Calculated properties

r2SCAN+rVV10//rev-vdW-DF2 predicts that adsorbed SiH4 + adsorbed Br → adsorbed SiH3 + adsorbed HBr on Si-terminated NbSi2(10-12) (remark: not checked against measurements) has a reaction energy for separately adsorbed reactants and products of 1.33 eV.

r2SCAN+SOC + Boltzmann transport with a constant mean free path gives Pt7Cu (space group Fm-3m) (r2SCAN structure) (remark: not checked against measurements) a transverse orbital magnetoresistance Δρ/ρ at Bλ = 100 T nm (averaged over three axes) of 2.7 %, a transverse orbital magnetoresistance Δρ/ρ at Bλ = 1000 T nm (averaged over three axes) of 54 %, an orbital Δρ/ρ (B ∥ I, three-axis average, Bℓ = 100 T nm) of 1.6 % and an orbital Δρ/ρ (B ∥ I, three-axis average, Bℓ = 1000 T nm) of 37 %.